DFT results

| formula | space group | system | method | calculated minimum direct band gap [eV] |
|---|---|---|---|---|
| SnHfSe3 | P21/m | sheet, 1 layer | rVV10 | 0.558 |
| Ca2RuH6 | Fm-3m | - | evGW0@r2SCAN | 4.277 |